vdW-DF-cx predicts that cubic AlCl6Cs2Li (space group Fm-3m) has a VRH Poisson's ratio of 0.243, a speed of sound (longitudinal, polycrystalline) of 3.933 km/s, a vt (polycrystal) of 2.291 km/s and a Debye temperature from elastic constants of 260.2 K.
DFT (PBEsol) predicts that half-Heusler AsCoTi has a VRH Poisson's ratio of 0.272, a speed of sound (longitudinal, polycrystalline) of 6.609 km/s, a vt (polycrystal) of 3.699 km/s and a Debye temperature from elastic constants of 506.8 K.
HSE06 hybrid DFT predicts that Au3Ge (space group Pm-3m) has a VRH Poisson's ratio of 0.464, a speed of sound (longitudinal, polycrystalline) of 2.909 km/s, a vt (polycrystal) of 0.759 km/s and a Debye temperature from elastic constants of 98.74 K.
DFT (PBEsol) predicts that Li2ZnSi (space group F-43m) has a VRH Poisson's ratio of 0.153, a speed of sound (longitudinal, polycrystalline) of 6.347 km/s, a vt (polycrystal) of 4.064 km/s and a Debye temperature from elastic constants of 561.4 K.
DFT (PBEsol) predicts that cubic OsTeTi (space group F-43m) has a VRH Poisson's ratio of 0.338, a speed of sound (longitudinal, polycrystalline) of 4.955 km/s, a vt (polycrystal) of 2.454 km/s and a Debye temperature from elastic constants of 306.9 K.
DFT (PBEsol) gives NbAl7 (space group Fm-3m) a VRH Poisson's ratio of 0.362, a speed of sound (longitudinal, polycrystalline) of 6.381 km/s, a vt (polycrystal) of 2.971 km/s and a Debye temperature from elastic constants of 394.9 K.
DFT (PBEsol) gives W2IrCo (space group Pmmm) a VRH Poisson's ratio of 0.308, a speed of sound (longitudinal, polycrystalline) of 5.343 km/s, a vt (polycrystal) of 2.817 km/s and a Debye temperature from elastic constants of 390.7 K.
DFT (PBEsol) gives cubic Ca2PdPt (space group Fm-3m) a VRH Poisson's ratio of 0.358, a speed of sound (longitudinal, polycrystalline) of 3.657 km/s, a vt (polycrystal) of 1.721 km/s and a Debye temperature from elastic constants of 210.9 K.